Task: estimate the PBEsol result for YScGaN3 (Imm2) (at a pressure of 10 GPa).
Answer: calculated lowest direct band-gap energy E_dir 1.454 eV

Q: What does r2SCAN give for V2Al (Fmmm)?
A: The bulk elastic modulus is 167 GPa.

Task: estimate the optB88-vdW result for HfZr2Mg3 (I4/mmm).
Answer: mean density of states in a window of roughly ±0.4 eV centred on EF 0.758 states/eV per atom

Q: What does vdW-DF-C09 give for Zr4HfCrN6 (C2/m)?
A: The calculated VBM–CBM gap is 0.00 eV.

Task: estimate the PBEsol result for C10H14O4Pd (P-1).
Answer: calculated VBM–CBM gap 2.11 eV

Q: What does r2SCAN give for SnNi5 (P-62m) (remark: doubtful)?
A: The arithmetic mean of the Voigt and Reuss shear moduli is 67.55 GPa, the modulus of elasticity (Hill average) is 181.1 GPa, the single-crystal elastic constant C11 is 284.2 GPa, the single-crystal elastic constant C12 is 149.9 GPa, the single-crystal elastic constant C13 is 132.3 GPa and the single-crystal elastic constant C33 is 303.9 GPa.

Task: estimate the r²SCAN-L result for FePt6Au (P4/mmm).
Answer: magnetic moment 0.57 μ_B/atom

Q: What does HISS give for BaCaMnO4 (I4mm)?
A: The calculated VBM–CBM gap is 2.78 eV.

Q: What does PBEsol give for ZnZrO3 (R3c)?
A: The calculated lowest direct band-gap energy E_dir is 3.669 eV.

Q: What does PBEsol give for Ti4O5 (I4/m) (uniaxial [001] strain of +3%)?
A: The cell volume per atom is 10.0 A^3/atom.

Task: estimate the r2SCAN result for V2MoSn (Ama2) (-1.5% biaxial strain in the (010) plane).
Answer: elastic strain energy 7.089 meV/atom and direction-averaged in-plane stress σip (positive for tension) -4.827 GPa

Q: What does CHGNet 0.3.0 (machine-learned potential) give for SiC2N4 (Pn-3m) (+1% biaxial strain in the (001) plane)?
A: The elastic strain energy is -0.145 meV/atom and the direction-averaged in-plane stress σip (positive for tension) is -0.148 GPa.

Task: estimate the HSE06+D3 result for C6H6In2I2Se4 (P-1) (at a pressure of 1 GPa).
Answer: calculated lowest direct band-gap energy E_dir 3.408 eV

Task: estimate the PBEsol result for Li7In (P-1).
Answer: lowest Γ-point phonon frequency excluding acoustic modes (imaginary reported as negative) 92.99 cm-1

Task: estimate the rVV10 result for C18H16S2 (P21/c) (at a pressure of 1.5 GPa).
Answer: electron effective mass m* 2.36 m₀

Q: What does r2SCAN give for Hf2CoAl3 (P63/mmc)?
A: The bulk elastic modulus is 137 GPa.

Q: What does PET-MAD-S 1.6+D3(BJ) (machine-learned potential) give for C6H6IN (P21/m)?
A: The formation energy from the elements is -0.03 eV atom⁻¹.

Q: What does r2SCAN give for CaLaFe4Ge4 (P4/mmm)?
A: The shear sound speed (polycrystalline) is 2.683 km/s and the elastic-constant Debye temperature TD is 341.0 K.

Task: estimate the r2SCAN result for ZnHg4Se2Te3 (I-4m2) (+1% biaxial strain in the (001) plane, other dimensions held).
Answer: elastic strain energy 1.796 meV/atom and direction-averaged in-plane stress σip (positive for tension) 0.924 GPa

Q: What does r2SCAN give for Zr2CrMnCo2 (Cmcm) (-1.5% equibiaxial strain in (100)) (remark: doubtful: it relaxed to a cell whose proportions differ from the given one's by over 8%)?
A: The magnetic moment is 1.08 μ_B/atom.

Q: What does TASK give for V3Te2Se4 (Cm)?
A: The mean density of states in a window of roughly ±0.2 eV centred on EF is 0.451 states/eV per atom.

Task: estimate the PET-OMat-S (machine-learned potential) result for Ba5Si (P4/mmm).
Answer: bulk elastic modulus 11 GPa

Task: estimate the PET-MAD-S 1.6 (machine-learned potential) result for Ba2LaNbO6 (C2/m) (uniaxial [010] strain of +1.5%).
Answer: elastic strain energy 1.511 meV/atom and uniaxial stress (+ tensile, − compressive) 1.990 GPa

Task: estimate the optB88-vdW result for GaBN2 (P-4m2).
Answer: bulk elastic modulus 241 GPa

Task: estimate the r²SCAN+D4 result for C12H4F4At2O2 (P-1) (remark: doubtful: it includes the strain energy of another functional's geometry).
Answer: formation energy from the elements -0.39 eV atom⁻¹

Task: estimate the rVV10 result for Sc2SeTe2 (R-3m).
Answer: cell volume per atom 28.0 A^3/atom

Task: estimate the PBEsol result for Ca2I3Br (P-3m1) (remark: doubtful: two programs disagree under PBEsol).
Answer: electron effective mass m* 0.34 m₀

Q: What does PBEsol give for La6Bi3PSe2 (C2/m) (remark: without LO-TO splitting)?
A: The highest Γ-point phonon frequency is 226 cm-1.

Task: estimate the WC result for CaCoNiGa2 (P42/mmc) (in the CaCoNiSi2 lattice).
Answer: mean density of states in a window of roughly ±0.2 eV centred on EF 0.526 states/eV per atom

Q: What does rev-vdW-DF2 give for Hf2SnS4Se2 (P3m1) (at 1 GPa)?
A: The cell volume per atom is 22.7 A^3/atom.

Q: What does LDA give for CaSn2Te3 (P-3m1)?
A: The calculated lowest direct band-gap energy E_dir is 0.438 eV.

Q: What does HSE06 give for CdHgZn2Te4 (Pm) (-1.2% biaxial strain in the (001) plane)?
A: The calculated lowest direct band-gap energy E_dir is 1.265 eV, the hole effective mass mh* harmonically averaged over directions is 0.231 m₀, the elastic strain energy is 2.469 meV/atom and the direction-averaged in-plane stress σip (positive for tension) is -0.938 GPa.